Q: What does PBEsol+SOC give for a two-dimensional (2D) nanosheet of V₂MnBr₆ [C2/m, monoclinic] (1 layer) (remark: not the ground state)?
A: The electron affinity χ is 4.3 eV.

Q: What does HISS give for a (100)-oriented surface of Ga₄AlN₃P₂ [C2, monoclinic] (3.8 Å film)?
A: The electron affinity χ is 4.7 eV.

Q: What does HLE17 give for a (112̄0)-oriented surface of RbAlPH [P6₃mc, hexagonal] (7.9 Å film)?
A: The electron affinity χ is 1.9 eV.

Q: What does HSE06 hybrid DFT give for a (001)-oriented surface of HfVO₄ [Pmmm, orthorhombic] (10.0 Å film) (remark: doubtful)?
A: The electron affinity χ is 7.4 eV.

Q: What does r2SCAN meta-GGA give for a (112̄0)-oriented surface of YGaSe₂ [R3̄m, rhombohedral] (4.0 Å film)?
A: The electron affinity χ is 3.1 eV.

Q: What does HSEsol give for a (010)-oriented surface of In₂B₂As₃Sb [Cm, monoclinic] (7.4 Å film) (remark: doubtful: this k-mesh is coarse for a metal)?
A: The electron affinity χ is 4.2 eV.

Task: estimate the HISS result for the (11-20) surface of InSiO3 [P-31m] (4.8 Å film).
Answer: electron affinity χ 4.0 eV

Q: What does r²SCAN+SOC give for the (100) surface of BaSnNb2O8 [C2/m] (9.0 Å film)?
A: The electron affinity χ is 4.3 eV.

Q: What does HSE06@PBE give for a (100)-oriented surface of Ge₄Si [C2/m, monoclinic] (17.2 Å film, hydrogen-capped)?
A: The electron affinity χ is 3.4 eV.

Q: What does BEEF-vdW give for a (100)-oriented surface of In₄GaP₄Sb [Imm2, orthorhombic] (8.4 Å film)?
A: The electron affinity χ is 4.2 eV.

Task: estimate the HISS result for a (112̄0)-oriented surface of MnPbTeO₆ [P312, trigonal] (5.1 Å film) (remark: not the ground state).
Answer: electron affinity χ 5.0 eV

Task: estimate the HSEsol result for O_{S} in a sheet of BiSF (25% O) (remark: doubtful).
Answer: electron affinity χ 5.1 eV

Task: estimate the r²SCAN+D3(BJ) result for As_{Se} (site 3 of 3) in a sheet of In₄Se₃S (1 in 12) (remark: doubtful).
Answer: electron affinity χ 5.5 eV

Task: estimate the GGA-PBEsol result for a (010)-oriented surface of orthorhombic-II hafnia (9.9 Å film).
Answer: electron affinity χ 3.6 eV
Experiment gives HfO2 (phase not stated) an electron affinity of 2.7 eV.

Q: What does GGA-PBEsol give for a (100)-oriented surface of SnHg₃S₄ [I4̄2m, tetragonal] (15.0 Å film)?
A: The electron affinity χ is 4.3 eV.

Task: estimate the r²SCAN+rVV10 result for a (010)-oriented surface of cation-ordered orthorhombic zinc titanium nitride (6.5 Å film).
Answer: electron affinity χ 2.6 eV

Task: estimate the HSE06 hybrid DFT result for a (100) slab of BaZrN₂ (about 10 Å thick).
Answer: electron affinity χ 1.2 eV

Q: What does rVV10 give for a two-dimensional (2D) nanosheet of TaMo₃ReS₁₀ [Cm, monoclinic] (1 layer)?
A: The electron affinity χ is 4.9 eV.

Q: What does r²SCAN+rVV10 give for a two-dimensional (2D) nanosheet of Mo₂S₃Te [Pmc2₁, orthorhombic] (1 layer) (remark: doubtful)?
A: The electron affinity χ is 4.7 eV.

Task: estimate the r2SCAN meta-GGA result for a (001)-oriented surface of CuMnBiSe₃ [P2₁/m, monoclinic] (16.5 Å film) (remark: not the ground state).
Answer: electron affinity χ 5.0 eV

Q: What does r²SCAN+rVV10 give for a two-dimensional (2D) nanosheet of AgBSe₂ [P1̄, triclinic] (1 layer)?
A: The electron affinity χ is 3.9 eV.

Task: estimate the r2SCAN meta-GGA result for a (112̄0)-oriented surface of Ba₄SiGe [R3̄m, rhombohedral] (5.5 Å film).
Answer: electron affinity χ 2.0 eV

Q: What does GGA-PBEsol give for Co substituting for Rh in a sheet of RhAlCl6 (1 in 4)?
A: The electron affinity χ is 5.3 eV.

Q: What does HISS give for a (001)-oriented surface of scheelite erbium orthovanadate (5.5 Å film)?
A: The electron affinity χ is 3.6 eV.

Task: estimate the AM05 result for a (010)-oriented surface of Rb₃LaCl₆ [C2/m, monoclinic] (12.0 Å film).
Answer: electron affinity χ 2.3 eV

Q: What does DFT-LDA give for a (010)-oriented surface of Pb₄O₂SBr₂ [C2/m, monoclinic] (8.1 Å film)?
A: The electron affinity χ is 3.2 eV.

Q: What does HISS give for the (110) surface of Rb3CrH6 [Fm-3m] (6.2 Å film)?
A: The electron affinity χ is 1.1 eV.

Task: estimate the HSE06 hybrid DFT result for a (112̄0)-oriented surface of KLi₂AsBr₆ [R3̄, rhombohedral] (13.4 Å film).
Answer: electron affinity χ 3.7 eV

Q: What does HSE06 hybrid DFT give for the (100) surface of SiSn [Pmna] (4.2 Å film, hydrogen-capped)?
A: The electron affinity χ is 3.0 eV.

Task: estimate the sX-LDA result for a (112̄0) slab of RbBS₂ (about 8 Å thick, with K for the outermost Rb).
Answer: electron affinity χ 1.3 eV

Q: What does HSE06 hybrid DFT give for a (010)-oriented surface of sodium nickel oxide [P2₁/c, monoclinic] (4.5 Å film)?
A: The electron affinity χ is 4.0 eV.

Task: estimate the HSE06 hybrid DFT result for the (100) surface of InAlS2 [I4/mcm] (3.9 Å film).
Answer: electron affinity χ 5.0 eV